Computed values

With HSE06-D3//r2SCAN+rVV10, we obtain for AlEt3 adsorbed on bare α-quartz SiO2(0001), closed by siloxane bridges (coverage 0.70 per nm², intact) (remark: not checked against measurements; counts from the monomer, though the vapour can be largely dimers) an E_ads (negative for stable adsorption) of -0.79 eV.
With rev-vdW-DF2//r2SCAN+rVV10, we obtain for (2,4-dimethylpentadienyl)(ethylcyclopentadienyl)ruthenium adsorbed on hydroxylated monoclinic HfO2(-111), with 2.3 terminal OH and 2.3 bridging OH per nm² (coverage 0.76 per nm², intact) (remark: not checked against measurements) an E_ads (negative for stable adsorption) of -0.92 eV.
With RPBE//rev-vdW-DF2, we obtain for (CH3)3CNH2 adsorbed on Mo(110) with a precoverage of 3.6 PF3 nm⁻² (1.12 nm² cell) (remark: the same calculation in rev-vdW-DF2 missed its lab check on clean surfaces) an adsorption energy (negative values indicate binding) of -0.27 eV and a change in E_ads with respect to the pristine surface (positive = less strongly bound) of 0.09 eV.
Calculations on EtSH adsorbed on amorphous Al2O3 with 7.2 F per nm² (coverage 0.90 per nm², intact) with RPBE-D3//r2SCAN+rVV10 (remark: not checked against measurements; one small patch, and a learned potential made the glass; the surface is metastable, as it has a lower form; a bond of the surface opens) yield an E_ads (negative for stable adsorption) of -1.25 eV.